Computed values

cubic AcSb (space group Fm-3m) | the RPA on a second structure type (on r2SCAN's orbitals) | RPA relative energy of the zinc-blende phase 587 meV per atom | absolute RPA energy difference from the zinc-blende structure 587 meV per atom